Calculations on a neutral native As interstitial in La8AsTe4S3 in R-3m (cell size N_atoms = 32) with r2SCAN+SOC yield an electronic DOS in a window of about ±0.4 eV centered on the Fermi energy of 0.431 states/eV per atom.